Simulation summary

When a neutral C vacancy defect in ScNb₄C₄ [#87] (carbon-rich environment) is calculated with r2SCAN meta-GGA, the defect formation energy is 1.74 eV.

We ran r2SCAN meta-GGA on a neutral N vacancy defect in Y₄ZrN₅ [#87] (nitrogen-rich environment) and found that its defect formation energy is 4.22 eV.

We ran r2SCAN meta-GGA on a neutral Fe vacancy defect in Fe₃Co₃Si₂ [#160] (iron-rich environment) and found that its defect formation energy is 0.97 eV.

We ran r2SCAN meta-GGA on a neutral O vacancy defect in Ba₆Al₂O₈(O₂) [#87] (oxygen-rich environment) and found that its defect formation energy is -0.06 eV.

When a neutral O vacancy defect in CaRh₂O₄ [#62] (oxygen-rich environment) is calculated with r2SCAN meta-GGA, the defect formation energy is 3.29 eV.

When a neutral O vacancy in PbTiTeO6 [P312] (O-rich) is calculated with r2SCAN meta-GGA, the defect formation energy is 2.57 eV.

When a neutral Mg vacancy defect in Cs₂MgTe₂ [#72] (magnesium-rich environment) is calculated with r2SCAN+rVV10, the defect formation energy is 4.08 eV.

When a neutral O vacancy in Ba4Zr3O10 [I4/mmm] (O-rich) is calculated with r2SCAN meta-GGA, the defect formation energy is 6.66 eV.

When a neutral Nb vacancy defect in NaNb₃O₈ [#72] (niobium-rich environment) is calculated with r2SCAN meta-GGA, the defect formation energy is 13.12 eV.

When a neutral Ti vacancy defect in L12 TiIr₃ [#221] (titanium-rich environment) is calculated with r2SCAN meta-GGA, the defect formation energy is 5.85 eV.

When a neutral Al vacancy defect in Dy₂AlS [#63] (aluminum-rich environment) is calculated with r2SCAN meta-GGA, the defect formation energy is 1.65 eV.

When a neutral Be vacancy defect in Na₂BeB₂O₅ [#15] (beryllium-rich environment) is calculated with r2SCAN meta-GGA, the defect formation energy is 8.93 eV.